Hf adsorbed on free-standing monolayer 1T-HfS$_2$
functional: r2SCAN+rVV10
remark: such values missed their lab check
transition level above valence band (0/-1): 1.52 eV
transition level below conduction band (0/-1): 0.10 eV
transition level relative to the vacuum level (0/-1): -5.19 eV
transition level above valence band (-1/-2): 1.91 eV
transition level below conduction band (-1/-2): -0.28 eV
transition level relative to the vacuum level (-1/-2): -4.80 eV

ordered ZnSe$_{0.25}$S$_{0.75}$ (space group P$\bar{4}$3m), C$_\text{i}$, ordered alloy
functional: DD-RSH-CAM
remark: a lower state may be missing; a charge may not be stable; this method missed its lab check
transition level above valence band (+4/+3): 0.13 eV
transition level below conduction band (+4/+3): 3.58 eV
transition level above valence band (+3/+2): 0.68 eV
transition level below conduction band (+3/+2): 3.02 eV
transition level above valence band (+2/+1): 0.81 eV
transition level below conduction band (+2/+1): 2.90 eV

wurtzite GaN, (Al$_\text{Ga}$–H$_\text{i}$) defect complex, spin magnetic moments of 1 and 0 μB in charge states 0 and -1, respectively
functional: DD-r2SCAN
remark: one charge is never the lowest (negative U); the pair isn't bound at some charges
transition level above valence band (0/-1): 2.13 eV
transition level below conduction band (0/-1): 1.56 eV

diamond cubic Si (space group Fd-3m), B on Si's site next to interstitial C, net spin 0 μB at charge +1 and 1 μB at charge 0
functional: DD-r2SCAN
transition level above valence band (+1/0): 0.02 eV
transition level below conduction band (+1/0): 1.13 eV

4H-SiC (space group P6$_3$mc), (Al$_\text{Si}$–Al$_\text{Si}$) defect complex, on two quasi-cubic Si lattice sites, total spin moment 2 μB in the 0 charge state and 1 μB in the -1 charge state, a metastable rather than ground state in the -1 charge state
functional: DFT-r2SCAN
remark: the spin is unsure; a lower electronic state was found; this method missed its lab check
transition level above valence band (0/-1): 0.10 eV
transition level below conduction band (0/-1): 2.51 eV

GaAl3P4 (space group P-43m), Pd on Al's site, an ordered alloy
functional: DFT-HSE06
remark: less sure for a partly filled d or f shell
transition level above valence band (+1/0): 0.46 eV
transition level below conduction band (+1/0): 1.84 eV
transition level above valence band (0/-1): 1.06 eV
transition level below conduction band (0/-1): 1.24 eV
transition level above valence band (-1/-2): 1.84 eV
transition level below conduction band (-1/-2): 0.46 eV

ordered GeSe$_{0.75}$S$_{0.25}$ (space group P$\bar{1}$), N$_\text{i}$, ordered alloy
functional: r2SCAN+rVV10 with HSE06 band edges
remark: a lower state may be missing; a charge may not be stable
transition level above valence band (-1/-3): 1.20 eV
transition level below conduction band (-1/-3): 0.26 eV

ferroelectric LiNbO$_3$, K$_\text{Nb}$
functional: DD-RSH-CAM
transition level above valence band (+4/+2): 2.18 eV
transition level below conduction band (+4/+2): 4.02 eV
transition level above valence band (+2/0): 2.62 eV
transition level below conduction band (+2/0): 3.58 eV
transition level above valence band (0/-2): 2.87 eV
transition level below conduction band (0/-2): 3.32 eV

ferroelectric orthorhombic HfO$_2$, O$_\text{i}$, net magnetization 0 μB (q = +2), 1 μB (q = +1), metastable geometry for q = +1
functional: DFT-HSE06
remark: one charge is never the lowest (negative U)
transition level above valence band (+2/+1): 2.06 eV
transition level below conduction band (+2/+1): 4.03 eV

Bi3SbTe6 (space group R-3m), interstitial W, an ordered alloy
functional: DFT-HSE06
remark: a lower state may be missing; spin-orbit coupling matters here, and is left out; less sure for a partly filled d or f shell; a charge may not be stable; this method missed its lab check
transition level above valence band (+3/+2): 0.46 eV
transition level below conduction band (+3/+2): 0.26 eV
transition level above valence band (+2/+1): 0.64 eV
transition level below conduction band (+2/+1): 0.08 eV
transition level above valence band (+1/0): 0.71 eV
transition level below conduction band (+1/0): 0.01 eV

diamond-cubic Ge, Hg$_\text{Ge}$, lowest-energy configuration for each charge state
functional: DFT-r2SCAN
remark: the spin is unsure
transition level above valence band (0/-1): 0.04 eV
pressure coefficient of the transition level's height above the valence band (0/-1): 2 meV/GPa
pressure coefficient of the transition level's depth below the conduction band (0/-1): 45 meV/GPa
measured: Ge (Fd-3m): defect level above the valence band 0.09 eV (for Hg, acceptor)

ordered Ga$_{0.5}$Al$_{0.5}$Sb (space group P$\bar{4}$m2), Ag$_\text{i}$, ordered alloy
functional: r2SCAN+rVV10 with HSE06 band edges
remark: a lower state may be missing; the guest may have taken a host atom's site; spin-orbit coupling matters here, and is left out; less sure for a partly filled d or f shell
transition level above valence band (+1/-1): 0.92 eV
transition level below conduction band (+1/-1): 0.17 eV